Simulation summary

| formula | symmetry | system | theory | calculated energy band gap [eV] |
|---|---|---|---|---|
| orthorhombic Ti2ZrN3 | Immm | +1% biaxial strain parallel to (001) | DFT-r2SCAN | 0.00 |
| orthorhombic MoW2Ta2 | Fmm2 | - | DFT-PBEsol | 0.00 |
| WSeTe | P-6m2 | - | PBE+D3(BJ) | 0.73 |
| rhombohedral Al3Ga4Sb7 | R3m | - | r2SCAN+D3(BJ)-ATM | 0.74 |